Computed values

| compound | symmetry | theory | max. EO coefficient r$_{ij}$ [pm/V] | (n³r)_max [pm/V] | largest electro-optic n³r normalised to the permittivity along the field [pm/V] |
|---|---|---|---|---|---|
| ZnIn2Se3S | P1 | r2SCAN and r2SCAN+rVV10 | 4.64 | 79.1 | 7.91 |